Computed values

At the r2SCAN-D4//ωB97X-D3(BJ) level, the gas-phase dissociative ionization e⁻ + AlBr3(thf) → AlBr2(thf)⁺ + Br + 2 e⁻ (thf: tetrahydrofuran) (remark: not checked against measurements) shows a minimum energy thermochemically required for the reaction at 0 K of 10.21 eV.

At the CCSD(T)//ωB97X-D3(BJ) level, the gas-phase dissociative electron attachment e⁻ + InCl2(OH2) → InCl2⁻ + H2O (remark: not checked against measurements) shows a minimum energy thermochemically required for the reaction at 0 K of -2.75 eV.

At the PBE0-D3(BJ)//ωB97X-D3(BJ) level, the gas-phase ion-pair formation e⁻ + TaEtCl4 → TaEtCl3⁺ (rearranged) + Cl⁻ + e⁻ (remark: not checked against measurements) shows a minimum energy thermochemically required for the reaction at 0 K of 6.96 eV.

At the B2GP-PLYP-D3(BJ)//ωB97X-D3(BJ) level, the dissociative attachment process e + PI3 → I⁻ + PI2 in the gas phase (remark: not checked against measurements) shows a minimum energy thermochemically required for the reaction at 0 K of -1.05 eV.

According to ωB97M-V//ωB97X-D3(BJ), the gas-phase dissociative electron attachment e⁻ + SiMe3(NEtMe) → SiMe3 + NEtMe⁻ (remark: not checked against measurements) has a minimum energy thermochemically required for the reaction at 0 K of 3.54 eV.

At the PBE0-D3(BJ)//ωB97X-D3(BJ) level, the gas-phase dissociative electron attachment e⁻ + SiMe3(O2CH) → SiMe3 + O2CH⁻ (remark: not checked against measurements) shows a minimum energy thermochemically required for the reaction at 0 K of 1.76 eV.

According to r2SCAN-D4//ωB97X-D3(BJ), the gas-phase dissociative electron attachment e⁻ + Hf(NMe2)2(OiPr) → Hf(NMe2)2⁻ + OiPr (remark: not checked against measurements) has a minimum energy thermochemically required for the reaction at 0 K of 4.99 eV.

According to CCSD(T)//ωB97X-D3(BJ), the gas-phase ion-pair formation e⁻ + SiF2(OMe) → SiF(OMe)⁺ + F⁻ + e⁻ (remark: not checked against measurements) has a minimum energy thermochemically required for the reaction at 0 K of 10.68 eV.

At the B2GP-PLYP-D3(BJ)//ωB97X-D3(BJ) level, the dissociative attachment process e + SiHCl2Br → Cl⁻ + SiHClBr in the gas phase (remark: not checked against measurements) shows a minimum energy thermochemically required for the reaction at 0 K of 1.09 eV.

At the CCSD(T)//ωB97X-D3(BJ) level, the gas-phase ion-pair formation e⁻ + HfF3(NMe2) → HfF3⁺ + NMe2⁻ + e⁻ (remark: not checked against measurements) shows a minimum energy thermochemically required for the reaction at 0 K of 11.68 eV.

According to ωB97M-V//ωB97X-D3(BJ), dissociative electron attachment to gas-phase GaI2 yielding GaI⁻ + I (remark: not checked against measurements) has a minimum energy thermochemically required for the reaction at 0 K of 0.44 eV.

According to ωB97M-V//ωB97X-D3(BJ), the gas-phase dissociative electron attachment e⁻ + GaCl(OEt) → GaCl⁻ + OEt (remark: not checked against measurements; a structure keeps a stray imaginary mode) has a minimum energy thermochemically required for the reaction at 0 K of 1.18 eV.

According to PBE0-D3(BJ)//ωB97X-D3(BJ), the gas-phase dissociative electron attachment e⁻ + BMe2(NEt2) → BMe(NEt2)⁻ + CH3 (remark: not checked against measurements) has a minimum energy thermochemically required for the reaction at 0 K of 4.47 eV.

At the ωB97M-V//ωB97X-D3(BJ) level, neutral loss of NH2 on electron ionization of gaseous MoF3(NH2) (products: MoF3⁺ + NH2 + 2 e⁻) (remark: not checked against measurements) shows a minimum energy thermochemically required for the reaction at 0 K of 12.41 eV.

At the ωB97M-V//ωB97X-D3(BJ) level, the gas-phase dissociative electron attachment e⁻ + WSCl → WCl⁻ + S (remark: not checked against measurements) shows a minimum energy thermochemically required for the reaction at 0 K of 3.77 eV.

According to ωB97M-V//ωB97X-D3(BJ), electron-impact ion-pair formation of Cu⁺ and F⁻ from gas-phase CuF (remark: not checked against measurements) has a minimum energy thermochemically required for the reaction at 0 K of 8.58 eV.

According to CCSD(T)//ωB97X-D3(BJ), the gas-phase ion-pair formation e⁻ + CHCl=CHCl → CHCl⁺ + CHCl⁻ + e⁻ (parent molecule: (Z)-1,2-dichloroethylene) (remark: not checked against measurements) has a minimum energy thermochemically required for the reaction at 0 K of 14.47 eV.

According to CCSD(T)//ωB97X-D3(BJ), the gas-phase ion-pair formation e⁻ + ZrCl2(OMe) → ZrCl2⁻ + OCH3⁺ (rearranged) + e⁻ (remark: not checked against measurements) has a minimum energy thermochemically required for the reaction at 0 K of 10.97 eV.

At the B2GP-PLYP-D3(BJ)//ωB97X-D3(BJ) level, the gas-phase dissociative electron attachment e⁻ + Me-amd → CH3NCNCH3⁻ + CH3 (parent molecule: the neutral radical of the N,N'-dimethylacetamidinato ligand) (remark: not checked against measurements) shows a minimum energy thermochemically required for the reaction at 0 K of 1.51 eV.

At the ωB97M-V//ωB97X-D3(BJ) level, the gas-phase dissociative electron attachment e⁻ + SiCl2(OSiMe3) → SiCl2⁻ + OSiMe3 (remark: not checked against measurements) shows a minimum energy thermochemically required for the reaction at 0 K of 2.64 eV.

According to ωB97M-V//ωB97X-D3(BJ), the gas-phase ion-pair formation e⁻ + La(NH2)2 → La(NH2)⁺ + NH2⁻ + e⁻ (remark: not checked against measurements) has a minimum energy thermochemically required for the reaction at 0 K of 8.40 eV.

According to CCSD(T)//ωB97X-D3(BJ), the gas-phase dissociative ionization e⁻ + MgH(OiPr) → MgH + OiPr⁺ (rearranged) + 2 e⁻ (remark: not checked against measurements) has a minimum energy thermochemically required for the reaction at 0 K of 10.02 eV.

At the B2GP-PLYP-D3(BJ)//ωB97X-D3(BJ) level, the gas-phase ion-pair formation e⁻ + AlCl2(StBu) → AlCl2⁻ + StBu⁺ (rearranged) + e⁻ (remark: not checked against measurements) shows a minimum energy thermochemically required for the reaction at 0 K of 7.93 eV.

According to B2GP-PLYP-D3(BJ)//ωB97X-D3(BJ), the gas-phase dissociative electron attachment e⁻ + SiF4(NMe3) → SiF3(NMe3) + F⁻ (remark: not checked against measurements) has a minimum energy thermochemically required for the reaction at 0 K of 3.37 eV.

At the r2SCAN-D4//ωB97X-D3(BJ) level, the dissociative attachment process e + LuH2 → H⁻ + LuH in the gas phase (remark: not checked against measurements) shows a minimum energy thermochemically required for the reaction at 0 K of 1.91 eV.

At the r2SCAN-D4//ωB97X-D3(BJ) level, e + TeO2Br → Br + TeO2+ + 2e (dissociative ionization, gas phase) (remark: not checked against measurements) shows a minimum energy thermochemically required for the reaction at 0 K of 11.72 eV.

At the ωB97M-V//ωB97X-D3(BJ) level, the gas-phase dissociative ionization e⁻ + GeF2(OH)2 → GeF2(OH)⁺ + OH + 2 e⁻ (remark: not checked against measurements) shows a minimum energy thermochemically required for the reaction at 0 K of 13.61 eV.

At the CCSD(T)//ωB97X-D3(BJ) level, e + SbBr2(NH2) → Br + SbBr(NH2)+ + 2e (dissociative ionization, gas phase) (remark: not checked against measurements) shows a minimum energy thermochemically required for the reaction at 0 K of 10.07 eV.

At the CCSD(T)//ωB97X-D3(BJ) level, the gas-phase ion-pair formation e⁻ + Pd(PF3) → Pd⁺ + PF3⁻ + e⁻ (remark: not checked against measurements) shows a minimum energy thermochemically required for the reaction at 0 K of 10.74 eV.

At the B2GP-PLYP-D3(BJ)//ωB97X-D3(BJ) level, the gas-phase ion-pair formation e⁻ + RhCp(CO)(PF3) → Rh(CO)(PF3)⁺ + Cp⁻ + e⁻ (remark: not checked against measurements) shows a minimum energy thermochemically required for the reaction at 0 K of 10.07 eV.

At the PBE0-D3(BJ)//ωB97X-D3(BJ) level, the gas-phase dissociative electron attachment e⁻ + i-C3F7 → CF3CCF3 + F⁻ (parent molecule: heptafluoroisopropyl radical) (remark: not checked against measurements) shows a minimum energy thermochemically required for the reaction at 0 K of 1.85 eV.

At the ωB97M-V//ωB97X-D3(BJ) level, the gas-phase dissociative ionization e⁻ + HMe-amd → CH3NHC(CH3)NCH2 + H⁺ + 2 e⁻ (parent molecule: N,N'-dimethylacetamidine) shows a minimum energy thermochemically required for the reaction at 0 K of 17.11 eV.